Task: estimate the HSE result for GePN3 in P21.
Answer: calculated bandgap energy 5.5 eV

Q: What does r²SCAN give for KVO₂(SeO₄)·H₂O(1 0 0) in P2₁/c, #14?
A: The surface energy per unit area is 0.3 J/m².